Computed values

DFT (r2SCAN) gives the V_Pt[0] defect (next to 7 Cu, 2 Ge and 3 Pt) in Cu5Pt4Ge (space group P-1) (supercell size: 30 atoms) an average outward movement of the atoms coordinating the defect site of -0.053 Å and a largest displacement of a host atom of 0.134 Å. DFT (PBEsol) gives the Mg_Ta[0] defect (next to 12 Fe, 1 Mg and 3 Ta) in Fe8Ta3Mg (space group P3m1) (supercell size: 36 atoms) an average outward movement of the atoms coordinating the defect site of -0.002 Å and a largest displacement of a host atom of 0.067 Å. DFT (r2SCAN) predicts that the Al_Sn[0] defect in SnAlSc6 (space group P4/mmm) (supercell size: 32 atoms) has an average outward movement of the atoms coordinating the defect site of -0.047 Å and a largest displacement of a host atom of 0.076 Å. DFT (r2SCAN) gives the In_Al[0] defect (next to 3 As and 1 P) in AlIn3P3As (space group Cm) (supercell size: 32 atoms) an average outward movement of the atoms coordinating the defect site of 0.131 Å and a largest displacement of a host atom of 0.148 Å. DFT (r2SCAN) predicts that a neutral Au vacancy (site 3 of 4) in Au9AgIn2 (space group P4/mmm) (24-atom cell) has an average outward movement of the atoms coordinating the defect site of -0.038 Å and a largest displacement of a host atom of 0.063 Å. DFT (r2SCAN) predicts that the V_Pt[0] defect (site 1 of 5) in PdPt14Ru (space group P4/mmm) (supercell size: 32 atoms) has an average outward movement of the atoms coordinating the defect site of -0.067 Å and a largest displacement of a host atom of 0.078 Å. DFT (PBEsol) predicts that the V_Br[0] defect in HgAg2Br2I2 (space group P2) (supercell size: 28 atoms) (remark: doubtful: a reported test of magnetic order or of stability may not show what is said of it) has an average outward movement of the atoms coordinating the defect site of 2.108 Å and a largest displacement of a host atom of 2.322 Å. DFT (r2SCAN) predicts that the Rh_Pd[0] defect (site 2 of 3) in Pd3RhCa4 (space group P4/mmm) (supercell size: 32 atoms) has an average outward movement of the atoms coordinating the defect site of -0.030 Å and a largest displacement of a host atom of 0.030 Å. DFT (r2SCAN) gives the V_Ru[0] defect in RuHf2Ge2 (space group P4/mbm) (supercell size: 30 atoms) an average outward movement of the atoms coordinating the defect site of -0.065 Å and a largest displacement of a host atom of 0.153 Å. DFT (r2SCAN) predicts that a neutral Ti vacancy in Zr2Ti2VC5 (space group R-3m) (40-atom cell) has an average outward movement of the atoms coordinating the defect site of 0.075 Å and a largest displacement of a host atom of 0.093 Å. DFT (r2SCAN) gives the Na_Li[0] defect in SrLi2Na2P2 (space group R-3m) (supercell size: 49 atoms) an average outward movement of the atoms coordinating the defect site of 0.131 Å and a largest displacement of a host atom of 0.131 Å. DFT (r2SCAN) predicts that the V_C[0] defect (site 1 of 3) in Mo4Ti3HfC8 (space group P2/m) (supercell size: 32 atoms) has an average outward movement of the atoms coordinating the defect site of 0.104 Å and a largest displacement of a host atom of 0.150 Å. DFT (r2SCAN) gives the V_Al[0] defect in AlAu3Mn2 (space group P4mm) (supercell size: 24 atoms) an average outward movement of the atoms coordinating the defect site of -0.044 Å and a largest displacement of a host atom of 0.189 Å. DFT (r2SCAN) gives the V_Ni[0] defect in Ni2PtLa (space group C2/m) (supercell size: 36 atoms) an average outward movement of the atoms coordinating the defect site of 0.039 Å and a largest displacement of a host atom of 0.260 Å. DFT (r2SCAN) predicts that the V_Cu[0] defect (11-fold site) in Cu7Ni2 (space group P-62m) (supercell size: 27 atoms) has an average outward movement of the atoms coordinating the defect site of -0.038 Å and a largest displacement of a host atom of 0.048 Å. DFT (r2SCAN) gives the Fe_Ni[0] defect in NiFe2Mn (space group P3m1) (supercell size: 36 atoms) (remark: doubtful: the cells may differ in a second way, such as a distortion that only some of them made, so their differences needn't come from the stated change) an average outward movement of the atoms coordinating the defect site of 0.026 Å and a largest displacement of a host atom of 0.185 Å. DFT (r2SCAN) predicts that the v_V[0] defect (site 2 of 2) in GaCrV2O6 (space group R3) (supercell size: 40 atoms) has an average outward movement of the atoms coordinating the defect site of 0.182 Å and a largest displacement of a host atom of 0.205 Å. DFT (r2SCAN) gives the Ba_Mg[0] defect in MgSrBa2O (space group P4/mmm) (supercell size: 30 atoms) an average outward movement of the atoms coordinating the defect site of 0.062 Å and a largest displacement of a host atom of 0.097 Å. DFT (r2SCAN) gives the Ta_Ru[0] defect in Ru2TaTi3 (space group P4/mmm) (supercell size: 24 atoms) an average outward movement of the atoms coordinating the defect site of 0.034 Å and a largest displacement of a host atom of 0.063 Å. DFT (r2SCAN) predicts that the V_Sn[0] defect (next to 2 Si and 2 Sn) in Sn3Ge8Si (space group Pmm2) (supercell size: 24 atoms) has an average outward movement of the atoms coordinating the defect site of -0.622 Å and a largest displacement of a host atom of 2.259 Å. DFT (r2SCAN) predicts that the Te_Ag[0] defect in SnHgAg2Te4 (space group I-42m) (supercell size: 32 atoms) has an average outward movement of the atoms coordinating the defect site of 0.234 Å and a largest displacement of a host atom of 1.180 Å. DFT (PBEsol) predicts that the V_Pu[0] defect in cubic Laves phase Al2Pu (supercell size: 24 atoms) has an average outward movement of the atoms coordinating the defect site of 0.014 Å and a largest displacement of a host atom of 0.023 Å. DFT (r2SCAN) predicts that the Sc_Zn[0] defect (6-fold site) in Zn3Au2Sc2 (space group C2/m) (supercell size: 28 atoms) has an average outward movement of the atoms coordinating the defect site of 0.059 Å and a largest displacement of a host atom of 0.135 Å. DFT (r2SCAN) gives the V_Ca[0] defect (next to 7 Au, 4 Ca and 5 Si) in Au5Ca4Si3 (space group Cm) (supercell size: 36 atoms) an average outward movement of the atoms coordinating the defect site of -0.032 Å and a largest displacement of a host atom of 0.096 Å.